formula & space group & theory & resistivity times mean free path along worst axis [×10⁻¹⁶ Ω m²] \\
\hline
La4RhIrAu2 & P2/m & r²SCAN & 28.1 \\